Simulation summary

r2SCAN+rVV10//rev-vdW-DF2 gives the reaction Pt(MeCp)* → Pt(cyclo[C(CH2)CHCHCHCH])* + H* on Pt(111) (remark: the same calculation in rev-vdW-DF2 missed its lab check; the barrier may be too low, as DFT didn't follow the whole path) a forward activation barrier from the adsorbed reactant of 0.82 eV.